First-principles data

Q: What does DFT (PBE) give for Li2ZnOSe [P4/mmm]?
A: The lattice constant a is 3.977 Å and the c lattice constant is 4.067 Å.

Q: What does DFT (PBEsol) give for a Pb-on-In substitution (PbIn) in Cu3In2AlO6 [C2/m, monoclinic] (site fraction 1/6)?
A: The lattice constant a is 11.57 Å, the lattice parameter b is 3.160 Å, the c lattice constant is 9.498 Å, the average distance from the impurity site to the 6 nearest atoms is 2.328 Å and the ΔV_atom/V_atom is 2.406 %.

Task: estimate the r2SCAN meta-GGA result for ScSi2NbO8 [I-4m2].
Answer: lattice constant a 6.495 Å and c lattice constant 5.921 Å

Task: estimate the DFT (PBE) result for ZnSiO3 [C2/m, monoclinic].
Answer: lattice constant a 12.31 Å, lattice parameter b 2.855 Å, c lattice constant 5.818 Å, theoretical density 4.775 g/cm³, average nearest-neighbour interatomic distance 1.776 Å and interaxial angle β in the conventional cell 105.8 deg
Experiment gives ZnSiO3 (ilmenite, R-3) a density of 5.253 g/cm³ (X-ray density, powder X-ray diffraction).